We ran r2SCAN+rVV10 on HCl on a-HfO2 with 6.7 F per nm² (molecularly adsorbed at 0.84 per nm²) (remark: one small patch, and a learned potential made the glass; the surface is metastable, as it has a lower form; at best metastable, as a reacted form is lower in r2SCAN+rVV10) and found that its shortest bond from adsorbate Cl to surface Hf is 2.84 Å, its minimum H-bond length, adsorbate Cl-H···F (H···acceptor distance) is 1.97 Å and its largest-magnitude change in Cl-H bond length on adsorption (signed) is 0.027 Å.